Task: estimate the DFT (r2SCAN) result for P on S's site next to interstitial H in 2H-MoS2 (space group P63/mmc) (2H polytype, at the measured lattice, charge 0) (remark: such values missed their lab check, which had only other elements).
Answer: initial-state shift in Mo 3d core-electron binding energy (ΔCEBE) from its perfect-crystal value, for a single atom 2.8 Å from the defect center -0.23 eV, mean initial-state Mo 3d binding energy shift of 2 atoms at 2.9 Å from the defect centre, relative to the pristine crystal -0.23 eV, mean initial-state S 2p binding energy shift of 3 atoms at 3.1 Å from the defect centre, relative to the pristine crystal 0.06 eV, mean initial-state S 2p binding energy shift of 6 atoms at 3.2 Å from the defect centre, relative to the pristine crystal 0.00 eV, initial-state shift in S 2p core-electron binding energy (ΔCEBE) from its perfect-crystal value, for a single atom 3.7 Å from the defect center -0.03 eV and initial-state shift in Mo 3d core-electron binding energy (ΔCEBE) from its perfect-crystal value, for a single atom 4.1 Å from the defect center 0.04 eV